compound, system, theory, remark, correlation energy U including structural relaxation [eV]
O_i in a-Ga-Zn-O (Ga:Zn = 1:5), "site where the 0 charge state forms a peroxide anion, each O coordinated to two Zn, at 1.99 and 2.02 Å for one O and 2.05 and 2.12 Å for the other", HSE06 (relaxed in HSE06), "a learned potential made the glass; not checked against measurements, and a related check on crystals missed; one site in one model", -0.01
"O-O dimer formed by self-trapped holes (peroxide, defect charge +2) in an amorphous oxide with cation ratio In:Ga:Zn = 1:4:1", "within a few Å of a VBM O site, initial bond lengths: O–Ga 1.82 and 1.91 Å, O–In 2.10 Å", DD-PBE0, "a learned potential made the glass; not checked against measurements, and a related check on crystals missed; a single hole may be bound too weakly; one site in one model; includes a lasting rearrangement of the glass", -1.07
interstitial O in amorphous In-Zn oxide (In:Zn = 5:1), "at a site where it rests at charge 0 as a peroxide ion, with O bonded to In at 2.16 Å, In at 2.24 Å, and O bonded to In at 2.16 Å, In at 2.28 Å", HSE06 hybrid DFT, "a learned potential made the glass; not checked against measurements, and a related check on crystals missed; a single hole may be bound too weakly; one site in one model; includes a lasting rearrangement of the glass", -0.91
an interstitial O2 molecule in amorphous In-Ga oxide (In:Ga = 1:1), "at a site beside a void where it rests at charge 0 as a triplet O2 molecule, with O bonded to no metal, and O bonded to no metal", r2SCAN meta-GGA, "a learned potential made the glass; not checked against measurements, and a related check on crystals missed; one site in one model", 0.03